First-principles data

InGaZnO4 (amorphous, low density, 4.75 g/cm³), O atom (bonded to 1 In and 2 Ga; 3.48 Å from the defect) at an O vacancy (charge 0; the missing O was bonded to 1 In and 1 Ga; nearest metals In at 1.6 Å, Ga at 1.6 Å, In at 3.2 Å, Zn at 3.6 Å and Ga at 3.8 Å) by LAK on r²SCAN geometries (remark: such values missed their lab check; a learned potential made the glass) -> nuclear quadrupole coupling constant C_Q of ¹⁷O 5.15 MHz